DFT results

According to r2SCAN+rVV10, orthorhombic Bi2SSr4 (Cmce) has an elastic modulus c44 of 17.8 GPa, an elastic modulus c55 of 31.0 GPa and an elastic modulus c66 of 15.5 GPa.
At the r2SCAN+U shifted to the HSE06 gap level, trigonal CsFeMo2O8 (P-3m1) shows a long-wavelength limit of the optical refractive index n_∞ of 1.87, a high-frequency dielectric constant of 3.50, a n(589 nm) of 1.93, a long-wavelength birefringence of 0.009, a birefringence (λ = 589 nm) of 0.005 and an Abbe number of 21.